LAK on r2SCAN geometries run on amorphous indium gallium oxide with an atomic In:Ga ratio of 2:1, O atom (bonded to 4 In; 3.31 Å from the defect) at an O vacancy (charge +2; the missing O was bonded to 3 In; nearest metals In at 2.2 Å, In at 2.3 Å, In at 2.5 Å, In at 3.4 Å and In at 3.4 Å) (remark: such values missed their lab check; a learned potential made the glass; the sign means little, as η is near 1) finished: ¹⁷O QCC (C_Q) = -2.74 MHz
HSE06 on r2SCAN geometries run on amorphous indium gallium oxide with an atomic In:Ga ratio of 1:1, O atom (bonded to 1 In and 2 Ga; 2.68 Å from the defect) at interstitial H (charge -1; as H on metal; nearest metals Ga at 1.7 Å, Ga at 2.0 Å, In at 3.1 Å, In at 3.1 Å and In at 3.3 Å) (remark: such values missed their lab check; a learned potential made the glass; usually not the lowest form at this charge) finished: ¹⁷O QCC (C_Q) = 5.54 MHz
HSE06 on r2SCAN geometries run on amorphous In-Zn oxide (In:Zn = 2:1), O atom (bonded to 2 In and 1 Zn; 2.77 Å from the defect) at interstitial H (charge -1; as H on metal; nearest metals Zn at 2.0 Å, In at 2.0 Å, Zn at 2.0 Å, Zn at 2.3 Å and Zn at 3.1 Å) (remark: such values missed their lab check; a learned potential made the glass; it may ionize in a larger cell; usually not the lowest form at this charge) finished: ¹⁷O QCC (C_Q) = 4.56 MHz
LAK on r2SCAN geometries run on amorphous Ga-Zn oxide (Ga:Zn = 5:1), O atom (bonded to 3 Ga; 2.76 Å from the defect) at an O vacancy (charge 0; the missing O was bonded to 3 Ga; nearest metals Ga at 1.6 Å, Ga at 1.6 Å, Ga at 2.9 Å, Zn at 3.7 Å and Ga at 3.7 Å) (remark: such values missed their lab check; a learned potential made the glass) finished: ¹⁷O QCC (C_Q) = 5.02 MHz
LAK on r2SCAN geometries run on amorphous Ga2O3, O atom (bonded to 3 Ga at 1.86 to 2.03 Å), defect-free, quenched sample 8 (remark: such values missed their lab check; a learned potential made the glass) finished: ¹⁷O QCC (C_Q) = 4.89 MHz
r2SCAN run on amorphous In-Ga-Zn oxide (In:Ga:Zn = 3:2:1), O atom (neighbours Ga at 1.90 Å (which has 4 O), Ga at 1.94 Å (3 O), Zn at 2.09 Å (4 O), In at 2.12 Å (6 O); 2.84 Å from the defect) at an O vacancy holding one H (charge -1; as H on metal; the missing O was bonded to 1 In, 1 Ga and 1 Zn; nearest metals In at 1.7 Å, Ga at 1.8 Å, Ga at 2.7 Å, Ga at 3.1 Å and In at 3.7 Å) (remark: such values missed their lab check; a learned potential made the glass; metals trap two of the electrons, and in HSE06 such forms are almost never as stable as charge +1; includes a lasting rearrangement of the glass; the sign means little, as η is near 1) finished: ¹⁷O QCC (C_Q) = 2.03 MHz, asymmetry parameter η of the electric field gradient tensor = 0.94
HSE06 on r2SCAN geometries run on amorphous phase of In-Ga-Zn-O with 4:1:1 cation stoichiometry, O atom (bonded to 3 In and 1 Ga; 2.49 Å from the defect) at an O vacancy with one H 2.9 Å away (charge -1; as H on metal; the missing O was bonded to 3 In and 1 Zn; the metals nearest to the vacant site are In at 1.9 Å, In at 2.1 Å, Zn at 2.2 Å, In at 2.2 Å and In at 3.6 Å) (remark: such values missed their lab check; a learned potential made the glass; it may ionize in a larger cell; metals trap two of the electrons, and in HSE06 such forms are almost never as stable as charge +1) finished: ¹⁷O QCC (C_Q) = 2.35 MHz
LAK on r2SCAN geometries run on amorphous phase of In-Ga-Zn-O with 1:4:1 cation stoichiometry, O atom (bonded to 2 In, 1 Ga and 1 Zn; 3.31 Å from the defect) at an O vacancy (charge +2; the missing O was bonded to 2 Ga and 1 Zn; nearest metals Ga at 1.9 Å, Zn at 2.1 Å, Ga at 2.6 Å, Ga at 3.4 Å and Ga at 3.4 Å) (remark: such values missed their lab check; a learned potential made the glass; includes a lasting rearrangement of the glass) finished: ¹⁷O QCC (C_Q) = 4.52 MHz
r2SCAN run on amorphous phase of In-Ga-Zn-O with 2:1:3 cation stoichiometry, O atom (bonded to 1 In, 1 Ga and 2 Zn; 3.20 Å from the defect) at an O vacancy (charge 0; the missing O was bonded to 2 In, 1 Ga and 1 Zn; nearest metals In at 2.3 Å, In at 2.4 Å, Zn at 2.5 Å, Ga at 3.0 Å and Zn at 3.2 Å) (remark: such values missed their lab check; a learned potential made the glass) finished: ¹⁷O QCC (C_Q) = 1.76 MHz, asymmetry parameter η of the electric field gradient tensor = 0.88
LAK on r2SCAN geometries run on amorphous indium gallium oxide with an atomic In:Ga ratio of 1:5, O atom (bonded to 3 Ga; 2.99 Å from the defect) at an O vacancy (charge 0; the missing O was bonded to 1 In and 2 Ga; nearest metals Ga at 1.3 Å, Ga at 1.4 Å, In at 2.6 Å, Ga at 3.3 Å and In at 3.7 Å) (remark: such values missed their lab check; a learned potential made the glass) finished: ¹⁷O QCC (C_Q) = 4.58 MHz
LAK on r2SCAN geometries run on amorphous indium zinc oxide with an atomic In:Zn ratio of 1:2, O atom (bonded to 4 Zn; 3.90 Å from the defect) at interstitial H (charge -1; as H on metal; nearest metals In at 1.9 Å, Zn at 2.0 Å, In at 2.2 Å, In at 3.2 Å and In at 3.2 Å) (remark: such values missed their lab check; a learned potential made the glass; usually not the lowest form at this charge) finished: ¹⁷O QCC (C_Q) = -3.80 MHz
LAK on r2SCAN geometries run on amorphous phase of In-Ga-Zn-O with 2:1:2 cation stoichiometry, O atom (bonded to 1 In and 3 Zn; 3.33 Å from the defect) at an O vacancy (charge 0; the missing O was bonded to 2 Ga and 1 Zn; nearest metals Ga at 1.3 Å, Zn at 1.9 Å, Ga at 2.7 Å, Zn at 2.8 Å and In at 3.4 Å) (remark: such values missed their lab check; a learned potential made the glass; includes a lasting rearrangement of the glass) finished: ¹⁷O QCC (C_Q) = 1.96 MHz
r2SCAN run on amorphous In-Zn oxide (In:Zn = 1:3), O atom (bonded to 3 Zn; 3.11 Å from the defect) at an O vacancy (charge +2; the missing O was bonded to 2 In and 1 Zn; nearest metals In at 2.4 Å, In at 2.4 Å, Zn at 2.7 Å, Zn at 3.0 Å and Zn at 3.4 Å) (remark: such values missed their lab check; a learned potential made the glass) finished: ¹⁷O QCC (C_Q) = 4.69 MHz, asymmetry parameter η of the electric field gradient tensor = 0.48
HSE06 on r2SCAN geometries run on amorphous InGaZnO4 (a-InGaZnO4), O atom (bonded to 1 In, 1 Ga and 1 Zn; 3.28 Å from the defect) at interstitial H (charge -1; as a hydroxyl; nearest metals Ga at 2.6 Å, Ga at 2.7 Å, In at 2.9 Å, Ga at 3.0 Å and Ga at 3.4 Å) (remark: such values missed their lab check; a learned potential made the glass; metals trap two of the electrons, and in HSE06 such forms are almost never as stable as charge +1; includes a lasting rearrangement of the glass) finished: ¹⁷O QCC (C_Q) = 5.71 MHz
LAK on r2SCAN geometries run on amorphous Ga-Zn oxide (Ga:Zn = 1:2), O atom (bonded to 1 Ga and 2 Zn; 2.67 Å from the defect) at an O vacancy (charge +2; the missing O was bonded to 1 Ga and 2 Zn; nearest metals Zn at 2.3 Å, Zn at 2.6 Å, Ga at 2.9 Å, Zn at 3.1 Å and Zn at 3.1 Å) (remark: such values missed their lab check; a learned potential made the glass) finished: ¹⁷O QCC (C_Q) = -4.22 MHz
LAK on r2SCAN geometries run on amorphous phase of In-Ga-Zn-O with 1:3:2 cation stoichiometry, O atom (bonded to 2 Ga and 2 Zn; 2.51 Å from the defect) at an O vacancy (charge 0; the missing O was bonded to 1 In, 2 Ga and 1 Zn; nearest metals In at 1.6 Å, Ga at 2.0 Å, Zn at 2.1 Å, Ga at 2.2 Å and Zn at 3.6 Å) (remark: such values missed their lab check; a learned potential made the glass) finished: ¹⁷O QCC (C_Q) = 1.62 MHz